First-principles data

| crystal | space group | theory | result |
|---|---|---|---|
| orthorhombic AlZnAg$_2$ | Pmm2, no. 25 | r²SCAN | Ag–Zn nearest-neighbor distance 2.72 Å; Ag–Al nearest-neighbor distance 2.73 Å |
| cubic AlMn$_4$Ti | F-43m, no. 216 | r²SCAN | formation energy -0.1 eV per atom |
| monoclinic Pu$_2$CrTl$_3$Se$_6$ | C2/m, no. 12 | r2SCAN+rVV10 | formation energy -1.1 eV per atom |
| orthorhombic PtRh$_5$ | Amm2, no. 38 | r²SCAN | bandgap calculated with spin–orbit coupling (SOC) 0.00 eV |